transition-state theory on r²SCAN+rVV10 with PBEsol's prefactor predicts that a single Mg atom adsorbed at a close-packed step of V(110) (remark: this method missed its lab check on barriers; the search for paths was incomplete; a saddle lies slightly off the traced path; the program warned about an electronic state; the prefactor is assumed, and may be tenfold off) has a step-down rate per path via exchange with a step-edge atom at 25 °C of 0.0016 s⁻¹, a step-down rate per path via exchange with a step-edge atom at 100 °C of 1.7 s⁻¹, a step-down rate per path via exchange with a step-edge atom at 250 °C of 4600 s⁻¹ and a step-down rate per path via exchange with a step-edge atom at 400 °C of 370000 s⁻¹. transition-state theory on RPBE with PBEsol's prefactor gives a single Rh adatom at a B step (with a triangular microfacet) of Pt(111) (remark: the same calculation in r2SCAN+rVV10 missed its lab check on barriers; functionals disagree on its spin; the prefactor is assumed, and may be tenfold off) a step-down rate per path via exchange with a step-edge atom at 25 °C of 700 s⁻¹, a step-down rate per path via exchange with a step-edge atom at 100 °C of 58000 s⁻¹, a step-down rate per path via exchange with a step-edge atom at 250 °C of 9e+06 s⁻¹ and a step-down rate per path via exchange with a step-edge atom at 400 °C of 1.5e+08 s⁻¹. transition-state theory on RPBE with PBEsol's prefactor predicts that a single Hf atom adsorbed at a close-packed step of Nb(110) (remark: the same calculation in r2SCAN+rVV10 missed its lab check on barriers; the slab's magnetism may be an artefact; the prefactor is assumed, and may be tenfold off) has a step-down rate per path via exchange with a step-edge atom at 25 °C of 2400 s⁻¹, a step-down rate per path via exchange with a step-edge atom at 100 °C of 130000 s⁻¹, a step-down rate per path via exchange with a step-edge atom at 250 °C of 1.2e+07 s⁻¹ and a step-down rate per path via exchange with a step-edge atom at 400 °C of 1.5e+08 s⁻¹. transition-state theory on r²SCAN+rVV10 gives a single Cu atom adsorbed at a close-packed step of Au(100) (remark: this method missed its lab check on barriers; the prefactor is assumed, and may be tenfold off) a step-down rate per path via exchange with a step-edge atom at 25 °C of 150000 s⁻¹, a step-down rate per path via exchange with a step-edge atom at 100 °C of 4.7e+06 s⁻¹, a step-down rate per path via exchange with a step-edge atom at 250 °C of 2.4e+08 s⁻¹ and a step-down rate per path via exchange with a step-edge atom at 400 °C of 2.1e+09 s⁻¹.